Calculated properties

Ge(SO4)2 (C2/c) / r2SCAN+rVV10 / S quadrupolar coupling magnitude: 9.76 MHz / position of the highest-frequency peak in the sulfur NQR spectrum: 4.91 MHz
Y2NiRu (Amm2) / DFT-r2SCAN / Ru quadrupolar coupling magnitude: 40.2 MHz / position of the highest-frequency peak in the ruthenium NQR spectrum: 11.0 MHz
lanthanum magnesium palladium phosphide LaMgPd5P2 (P4/mmm) / DFT-r2SCAN / Mg quadrupolar coupling magnitude: 0.475 MHz / position of the highest-frequency peak in the magnesium NQR spectrum: 0.142 MHz / P-site Vzz: 7.71 ×10²¹ V/m² / electric field gradient asymmetry η at the phosphorus nucleus: 0.00
MgInAlF6 (P312) / DFT-r2SCAN / In quadrupolar coupling magnitude: 58.9 MHz / position of the highest-frequency peak in the indium NQR spectrum: 9.82 MHz / Al-site Vzz: 0.20 ×10²¹ V/m² / electric field gradient asymmetry η at the aluminum nucleus: 0.00 / Al quadrupolar coupling magnitude: 0.716 MHz / position of the highest-frequency peak in the aluminum NQR spectrum: 0.215 MHz
KLiInCl3 (P21/m) / r2SCAN+rVV10 / Li quadrupolar coupling magnitude: 0.062 MHz / position of the highest-frequency peak in the lithium NQR spectrum: 0.032 MHz / In-site Vzz: -8.76 ×10²¹ V/m² / electric field gradient asymmetry η at the indium nucleus: 0.18 / In quadrupolar coupling magnitude: 164 MHz / position of the highest-frequency peak in the indium NQR spectrum: 27.2 MHz
palladium copper germanide Pd2CuGe4 (R-3m) / DFT-r2SCAN / Cu quadrupolar coupling magnitude: 21.5 MHz / position of the highest-frequency peak in the copper NQR spectrum: 10.8 MHz
cobalt vanadium telluride CoVTe4 (P2/m) / r2SCAN+rVV10 / V quadrupolar coupling magnitude: 5.12 MHz / position of the highest-frequency peak in the vanadium NQR spectrum: 1.04 MHz
C20H24N2O14Rb2 (P-1) / r2SCAN+rVV10 / N quadrupolar coupling magnitude: 3.28 MHz / position of the highest-frequency peak in the nitrogen NQR spectrum: 2.46 MHz
intermetallic Sc3Pd2Al3 (P-62m) / DFT-r2SCAN / Pd quadrupolar coupling magnitude: 190 MHz / position of the highest-frequency peak in the palladium NQR spectrum: 56.9 MHz / Al-site Vzz: -2.00 ×10²¹ V/m² / electric field gradient asymmetry η at the aluminum nucleus: 0.89 / Al quadrupolar coupling magnitude: 7.08 MHz / position of the highest-frequency peak in the aluminum NQR spectrum: 1.91 MHz
Mn2Pt5Ge (Pbam) / DFT-r2SCAN / Ge quadrupolar coupling magnitude: 32.4 MHz / position of the highest-frequency peak in the germanium NQR spectrum: 5.39 MHz
CuMnTeO6 (Pc) / r2SCAN+U / Mn quadrupolar coupling magnitude: 14.4 MHz / position of the highest-frequency peak in the manganese NQR spectrum: 4.26 MHz / Te-site Vzz: -2.77 ×10²¹ V/m² / electric field gradient asymmetry η at the tellurium nucleus: 0.89
intermetallic Hf3Pd2CuAl3 (P-62m) / DFT-r2SCAN / Pd quadrupolar coupling magnitude: 110 MHz / position of the highest-frequency peak in the palladium NQR spectrum: 32.9 MHz / Cu-site Vzz: 2.48 ×10²¹ V/m² / electric field gradient asymmetry η at the copper nucleus: 0.00 / Cu quadrupolar coupling magnitude: 13.2 MHz / position of the highest-frequency peak in the copper NQR spectrum: 6.60 MHz